{"formula": "hexagonal SrPdAu4", "sg": "P-6m2, No. 187", "case": "neutral Au vacancy (6-fold site), supercell of 36 atoms", "xc": "HISS", "remark": "doubtful", "density of states within about 0.4 eV of the Fermi level [states/eV per atom]": 0.187}